When P substituting for O (site 8 of 8) in ordered Hf₀.₇₅Zr₀.₂₅O₂ in P1 (substituted fraction x = 1/16) is calculated with PBE, the a is 5.182 angstrom, the lattice constant b is 5.171 angstrom, the cell parameter along the c axis is 5.354 angstrom, the average of the 3 shortest interatomic distances from the doping site is 2.472 angstrom and the relative change in volume per atom is 4.064 %. When a neutral H vacancy (site 2 of 4) in γ-AlH₃ (48-atom host supercell, Al-rich regime) is calculated with TPSS (remark: doubtful: it includes the strain energy of another functional's geometry), the E_form is 1.42 eV. We ran PBE on elpasolite Rb₂NaCoF₆ (110) (slab thickness = 6.1 Å) and found that its surface energy per unit area is 0.35 J m⁻². We ran PBEsol on PbTe in P6₃/mmc and found that its formation energy from the elements is -0.32 eV atom⁻¹. In experiments on PbTe (Fm-3m), the formation enthalpy is -70.71 kJ/mol. When ordered Ge₀.₅Si₀.₅O₂ in P-42₁m is calculated with optB88-vdW, the computed Eg^dir is 3.131 eV. We ran PBE on ordered RuP₀.₅Sb₀.₅ (100) in Pmn2₁ (slab thickness = 7.9 Å) and found that its workfunction is 4.66 eV. When a neutral H interstitial defect in Ge₅C in I-4m2 (30-atom host supercell, Ge-rich regime) is calculated with r2SCAN (remark: doubtful: it includes the strain energy of another functional's geometry), the E_form is -0.23 eV. We ran PBEsol on the (001) surface plane of TiO₂(B) in C2/m (slab thickness = 18.8 Å) and found that its CBM depth below vacuum is 4.44 eV. Measurements on TiO2 (phase not stated) find an electron affinity of 4.1 eV (from conduction band minimum versus vacuum). We ran PBEsol on Li2AgCu2Cl5 in C2/m and found that its average distance d_avg from Ag to the 6 nearest atoms is 2.738 angstrom and its average distance d_avg from Li to the 6 nearest atoms is 2.633 angstrom. We ran SevenNet-l3i5 (machine-learned potential) on a neutral Mo vacancy (next to 3 S and 3 Te) in a sheet of Mo₄SeS₃Te₄ (36-atom cell, μi = μi(pure element)) and found that its E_form is 2.56 eV. When the (001) surface of CaWO4 in I41/a (5.8 Å film) is calculated with HSE06@PBE, the computed Eg^dir is 6.093 eV. When ordered Cs₀.₅Rb₀.₅H (11-20) in R-3m (slab thickness = 6.6 Å) is calculated with HSE06@PBE, the computed Eg^dir is 2.867 eV. We ran rSCAN on Ga substituting for Si (site 1 of 2) in SnGe3Si2N8 in Pm (1 in 4) and found that its largest local spin magnetic moment μ_spin is 0.242 μB. We ran PBE on GeSiN₂O (010) in Cc (slab thickness = 5.7 Å) and found that its average nearest-neighbor distance ⟨dNN⟩ is 1.683 angstrom, its film thickness measured between the outermost atomic centers is 4.379 angstrom and its shortest interatomic distance is 1.627 angstrom. We ran PBEsol on CaAgP (10-10) in P-62m (slab thickness = 18.0 Å) and found that its surface energy per unit area is 1.12 J m⁻². When a sheet of BiScSTe2 in R3m (1 layer) is calculated with HSE06, the computed electronic band gap is 1.34 eV.